Calculated properties

* spinel Ni₂GeO₄, temperature: 300, grain: 50, mass of: O, mass: 64.0: Boltzmann equation in r2SCAN+U, with O's mass set to 64 (remark: without scattering by spins) orientation-averaged phonon thermal conductivity at 300 K from the Boltzmann transport equation using r²SCAN+U and a modified mass for one element 23.68 W/(m K), maximum directional κ_lat at T = 300 K from the phonon BTE with r²SCAN+U force constants and an artificial mass for one element 23.68 W/(m K), κ_lat along the lowest-conductivity axis (T = 300 K, BTE, r²SCAN+U, mass of one atomic species changed) 23.68 W/(m K), max/min anisotropy of κ_lat at 300 K from the r2SCAN+U phonon BTE with mass substitution on one element 1.00, r2SCAN+U BTE mean phonon thermal conductivity κph at 300 K with no isotope disorder and the mass of one element substituted 24.16 W/(m K), κL along a at 300 K (r2SCAN+U BTE, one element's mass changed) 23.68 W/(m K)
* Mo₂MgO₄ in Fd3̄m, No. 227, temperature: 300, mass of: Mo, mass: 27.0: Boltzmann equation in r2SCAN+U, with Mo's mass set to 27 (remark: without scattering by spins) orientation-averaged phonon thermal conductivity at 300 K from the Boltzmann transport equation using r²SCAN+U and a modified mass for one element 39.82 W/(m K), maximum directional κ_lat at T = 300 K from the phonon BTE with r²SCAN+U force constants and an artificial mass for one element 39.82 W/(m K), κ_lat along the lowest-conductivity axis (T = 300 K, BTE, r²SCAN+U, mass of one atomic species changed) 39.82 W/(m K), max/min anisotropy of κ_lat at 300 K from the r2SCAN+U phonon BTE with mass substitution on one element 1.00, r2SCAN+U BTE mean phonon thermal conductivity κph at 300 K with no isotope disorder and the mass of one element substituted 41.46 W/(m K), κL along a at 300 K (r2SCAN+U BTE, one element's mass changed) 39.82 W/(m K)
* orthorhombic TiGd₂O₅, temperature: 300, mass of: Gd, mass: 61.5: Boltzmann equation in r2SCAN+U, with Gd's mass set to 61.5 (remark: without scattering by spins) orientation-averaged phonon thermal conductivity at 300 K from the Boltzmann transport equation using r²SCAN+U and a modified mass for one element 7.86 W/(m K), maximum directional κ_lat at T = 300 K from the phonon BTE with r²SCAN+U force constants and an artificial mass for one element 11.27 W/(m K), κ_lat along the lowest-conductivity axis (T = 300 K, BTE, r²SCAN+U, mass of one atomic species changed) 6.11 W/(m K), max/min anisotropy of κ_lat at 300 K from the r2SCAN+U phonon BTE with mass substitution on one element 1.84, r2SCAN+U BTE mean phonon thermal conductivity κph at 300 K with no isotope disorder and the mass of one element substituted 7.91 W/(m K), κL along a at 300 K (r2SCAN+U BTE, one element's mass changed) 6.11 W/(m K)
* Mg30ZnSnO32 in P4/mmm, temperature: 300, mass of: Zn, mass: 24.3: Boltzmann equation in r2SCAN+U, with Zn's mass set to 24.3 orientation-averaged phonon thermal conductivity at 300 K from the Boltzmann transport equation using r²SCAN+U and a modified mass for one element 10.34 W/(m K), maximum directional κ_lat at T = 300 K from the phonon BTE with r²SCAN+U force constants and an artificial mass for one element 10.88 W/(m K), κ_lat along the lowest-conductivity axis (T = 300 K, BTE, r²SCAN+U, mass of one atomic species changed) 10.07 W/(m K), max/min anisotropy of κ_lat at 300 K from the r2SCAN+U phonon BTE with mass substitution on one element 1.08, r2SCAN+U BTE mean phonon thermal conductivity κph at 300 K with no isotope disorder and the mass of one element substituted 10.59 W/(m K), average frequency-normalised phonon broadening at 300 K from Boltzmann transport in r2SCAN+U with a modified mass for one element 1.38 %
* double perovskite TiNiLa₂O₆, temperature: 300, grain: 50, mass of: La, mass: 88.9: Boltzmann equation in r2SCAN+U, with La's mass set to 88.9 (remark: without scattering by spins) orientation-averaged phonon thermal conductivity at 300 K from the Boltzmann transport equation using r²SCAN+U and a modified mass for one element 4.48 W/(m K), maximum directional κ_lat at T = 300 K from the phonon BTE with r²SCAN+U force constants and an artificial mass for one element 4.83 W/(m K), κ_lat along the lowest-conductivity axis (T = 300 K, BTE, r²SCAN+U, mass of one atomic species changed) 4.05 W/(m K), max/min anisotropy of κ_lat at 300 K from the r2SCAN+U phonon BTE with mass substitution on one element 1.19, r2SCAN+U BTE mean phonon thermal conductivity κph at 300 K with no isotope disorder and the mass of one element substituted 4.49 W/(m K), κL along a at 300 K (r2SCAN+U BTE, one element's mass changed) 4.82 W/(m K)
* Mg3NiO4 in Pm-3m, temperature: 300, mass of: Ni, mass: 24.3: Boltzmann equation in r2SCAN+U, with Ni's mass set to 24.3 (remark: without scattering by spins) orientation-averaged phonon thermal conductivity at 300 K from the Boltzmann transport equation using r²SCAN+U and a modified mass for one element 58.98 W/(m K), maximum directional κ_lat at T = 300 K from the phonon BTE with r²SCAN+U force constants and an artificial mass for one element 58.98 W/(m K), κ_lat along the lowest-conductivity axis (T = 300 K, BTE, r²SCAN+U, mass of one atomic species changed) 58.98 W/(m K), max/min anisotropy of κ_lat at 300 K from the r2SCAN+U phonon BTE with mass substitution on one element 1.00, r2SCAN+U BTE mean phonon thermal conductivity κph at 300 K with no isotope disorder and the mass of one element substituted 65.11 W/(m K), κL along a at 300 K (r2SCAN+U BTE, one element's mass changed) 58.98 W/(m K)
* NiHo₂BaO₅ in Immm, No. 71, temperature: 300, mass of: Ni, mass: 12.0: Boltzmann equation in r2SCAN+U, with Ni's mass set to 12 (remark: without scattering by spins) orientation-averaged phonon thermal conductivity at 300 K from the Boltzmann transport equation using r²SCAN+U and a modified mass for one element 4.36 W/(m K), maximum directional κ_lat at T = 300 K from the phonon BTE with r²SCAN+U force constants and an artificial mass for one element 6.03 W/(m K), κ_lat along the lowest-conductivity axis (T = 300 K, BTE, r²SCAN+U, mass of one atomic species changed) 3.20 W/(m K), max/min anisotropy of κ_lat at 300 K from the r2SCAN+U phonon BTE with mass substitution on one element 1.88, r2SCAN+U BTE mean phonon thermal conductivity κph at 300 K with no isotope disorder and the mass of one element substituted 4.38 W/(m K), κL along a at 300 K (r2SCAN+U BTE, one element's mass changed) 6.03 W/(m K)
* LaCr₃B₄O₁₂ in R32, No. 155, temperature: 300, mass of: B, mass: 1.0: Boltzmann equation in r2SCAN+U, with B's mass set to 1 (remark: without scattering by spins) orientation-averaged phonon thermal conductivity at 300 K from the Boltzmann transport equation using r²SCAN+U and a modified mass for one element 8.24 W/(m K), maximum directional κ_lat at T = 300 K from the phonon BTE with r²SCAN+U force constants and an artificial mass for one element 8.51 W/(m K), κ_lat along the lowest-conductivity axis (T = 300 K, BTE, r²SCAN+U, mass of one atomic species changed) 8.11 W/(m K), max/min anisotropy of κ_lat at 300 K from the r2SCAN+U phonon BTE with mass substitution on one element 1.05, r2SCAN+U BTE mean phonon thermal conductivity κph at 300 K with no isotope disorder and the mass of one element substituted 8.26 W/(m K), κL along a at 300 K (r2SCAN+U BTE, one element's mass changed) 8.11 W/(m K)
* CrLi₄SbO₆ in C2, No. 5, temperature: 300, mass of: Li, mass: 2.0: Boltzmann equation in r2SCAN+U, with Li's mass set to 2 (remark: without scattering by spins) orientation-averaged phonon thermal conductivity at 300 K from the Boltzmann transport equation using r²SCAN+U and a modified mass for one element 6.87 W/(m K), maximum directional κ_lat at T = 300 K from the phonon BTE with r²SCAN+U force constants and an artificial mass for one element 8.08 W/(m K), κ_lat along the lowest-conductivity axis (T = 300 K, BTE, r²SCAN+U, mass of one atomic species changed) 4.51 W/(m K), max/min anisotropy of κ_lat at 300 K from the r2SCAN+U phonon BTE with mass substitution on one element 1.79, r2SCAN+U BTE mean phonon thermal conductivity κph at 300 K with no isotope disorder and the mass of one element substituted 6.89 W/(m K), κL along a at 300 K (r2SCAN+U BTE, one element's mass changed) 8.05 W/(m K)
* NiTeO₃ in Pnma, No. 62, temperature: 300, grain: 20, mass of: Te, mass: 72.6: Boltzmann equation in r2SCAN+U, with Te's mass set to 72.6 (remark: without scattering by spins) orientation-averaged phonon thermal conductivity at 300 K from the Boltzmann transport equation using r²SCAN+U and a modified mass for one element 4.95 W/(m K), maximum directional κ_lat at T = 300 K from the phonon BTE with r²SCAN+U force constants and an artificial mass for one element 5.23 W/(m K), κ_lat along the lowest-conductivity axis (T = 300 K, BTE, r²SCAN+U, mass of one atomic species changed) 4.70 W/(m K), max/min anisotropy of κ_lat at 300 K from the r2SCAN+U phonon BTE with mass substitution on one element 1.11, r2SCAN+U BTE mean phonon thermal conductivity κph at 300 K with no isotope disorder and the mass of one element substituted 5.00 W/(m K), κL along a at 300 K (r2SCAN+U BTE, one element's mass changed) 4.91 W/(m K)
* CoP₂O₆ in C2/c, No. 15, temperature: 300, mass of: O, mass: 4.0: Boltzmann equation in r2SCAN+U, with O's mass set to 4 (remark: without scattering by spins) orientation-averaged phonon thermal conductivity at 300 K from the Boltzmann transport equation using r²SCAN+U and a modified mass for one element 1.87 W/(m K), maximum directional κ_lat at T = 300 K from the phonon BTE with r²SCAN+U force constants and an artificial mass for one element 2.07 W/(m K), κ_lat along the lowest-conductivity axis (T = 300 K, BTE, r²SCAN+U, mass of one atomic species changed) 1.52 W/(m K), max/min anisotropy of κ_lat at 300 K from the r2SCAN+U phonon BTE with mass substitution on one element 1.36, r2SCAN+U BTE mean phonon thermal conductivity κph at 300 K with no isotope disorder and the mass of one element substituted 1.87 W/(m K), κL along a at 300 K (r2SCAN+U BTE, one element's mass changed) 1.52 W/(m K)
* Ni₄MgO₈ in R3̄m, No. 166, temperature: 300, mass of: Mg, mass: 58.7: Boltzmann equation in r2SCAN+U, with Mg's mass set to 58.7 (remark: without scattering by spins) orientation-averaged phonon thermal conductivity at 300 K from the Boltzmann transport equation using r²SCAN+U and a modified mass for one element 24.29 W/(m K), maximum directional κ_lat at T = 300 K from the phonon BTE with r²SCAN+U force constants and an artificial mass for one element 32.00 W/(m K), κ_lat along the lowest-conductivity axis (T = 300 K, BTE, r²SCAN+U, mass of one atomic species changed) 8.86 W/(m K), max/min anisotropy of κ_lat at 300 K from the r2SCAN+U phonon BTE with mass substitution on one element 3.61, r2SCAN+U BTE mean phonon thermal conductivity κph at 300 K with no isotope disorder and the mass of one element substituted 25.42 W/(m K), κL along a at 300 K (r2SCAN+U BTE, one element's mass changed) 32.00 W/(m K)